Calculated properties

compound  symmetry  theory  result
double perovskite La<sub>2</sub>ZnTiO<sub>6</sub>  -  r²SCAN shifted to the HSE06 gap  n(0) 2.16; high-frequency dielectric constant 4.65; optical constant n at 589 nm 2.21; long-wavelength birefringence 0.025; birefringence Δn at 589 nm 0.026; Abbe value 31
Y(SeO<sub>3</sub>)Br  Pnma  r²SCAN shifted to the HSE06 gap  n(0) 1.84; high-frequency dielectric constant 3.39; optical constant n at 589 nm 1.87; long-wavelength birefringence 0.091; birefringence Δn at 589 nm 0.099; Abbe value 35
C<sub>12</sub>H<sub>13</sub>NO<sub>4</sub>  P-1  r²SCAN+rVV10 shifted to the HSE06 gap  n(0) 1.79; high-frequency dielectric constant 3.20; optical constant n at 589 nm 1.87; long-wavelength birefringence 0.510; birefringence Δn at 589 nm 0.658; Abbe value 10
C10H14N2O4  P-1  r²SCAN+rVV10 shifted to the HSE06 gap  n(0) 1.89; high-frequency dielectric constant 3.58; optical constant n at 589 nm 2.13; long-wavelength birefringence 0.709; birefringence Δn at 589 nm 1.129; absorption threshold for vertical transitions at α = 1 μm⁻¹ 2.30 eV